DFT results

r2SCAN gives a substitutionally disordered alloy of AlN₀.₉₆₇Sb₀.₀₃₃ [#186] a mixing energy of 103.8 meV/atom, an interaction parameter of 6.441 eV per shared site, a density of 3.42 g/cm³ and a volume above Vegard's law of -0.2 %.
r2SCAN+U predicts that the Fe₁₀O₁₁(001) surface [#2] (top layer O, then Fe, O and Fe, from the bulk band edges) has an electron affinity of 3.23 eV.